First-principles data

Calculations on In3Sn3GaBi in Pmm2 with LDA (remark: doubtful: it includes the strain energy of another functional's geometry) yield an energy of mixing from In6GaBi and Sn6GaBi in the P4/mmm structure of -5.342 meV/atom.
Calculations on hafnium incorporated on the zirconium sublattice (Hf_{Zr}) in ordered Zr0.5Ti0.5Se2 in P2/m (1/4 substitution) with rVV10 yield a substitution energy of 0.10 eV.
With r²SCAN, we obtain for palladium incorporated on the nickel sublattice (Pd_{Ni}) (next to 6 Fe and 6 Ni) in Fe2Ni7 in P-31m (1/21 substitution) a lattice constant a of 4.335 Å, a lattice constant c of 6.090 Å, a mean distance from the doped site to its 12 nearest neighbours of 2.543 Å and a change in volume per atom of 1.874 %.
Calculations on a neutral vacant cadmium site (Va_{Cd}) (site 2 of 3) in MgCd6ZnSe8 in P-42m (32-atom supercell) with r²SCAN yield a mean outward shift of the defect site's first shell of neighbours of -0.108 Å and a largest shift of a host atom of 0.150 Å.
When PtSi (Pnma) is measured, the work function is 5.4 eV (300 K). Calculations on the (101) facet of PtSi in I4/mcm (film 8.0 angstroms in thickness) with MS-PBEl yield a work function of 4.67 eV.
With BEEF-vdW, we obtain for ordered In0.5Ga0.5P in Cmmm a volume of 25.0 Å³/atom.
With r²SCAN, we obtain for the (100) facet of YRh2Zn2 in P4/mbm (film 18.0 angstroms in thickness) a work function of 4.36 eV.
Calculations on the (110) facet of Sc3Pd2Cu in P4/mmm (film 6.9 angstroms in thickness) with r2SCAN+D3(BJ) yield a density of states within about 0.2 eV of the Fermi level of 0.756 states/eV per atom.